When an ordered monolayer of the alkyne C14H26 (R-C≡CH → RCC* + ½ H2, R = dodecyl) on bare Al(111) (3.63 molecules per nm², 1 per cell) is calculated with r2SCAN+rVV10 on rev-vdW-DF2 geometries (remark: not checked against measurements), the work function Φ of the uncoated substrate is 4.17 eV. When an ordered monolayer of the thiol C7H8S (R-SH → RS* + ½ H2, R = benzyl) on clean Ir(111) (coverage 3.93 molecules nm⁻², 2 per surface cell) is calculated with BEEF-vdW on rev-vdW-DF2 geometries (remark: not checked against measurements), the work function Φ of the uncoated substrate is 5.73 eV.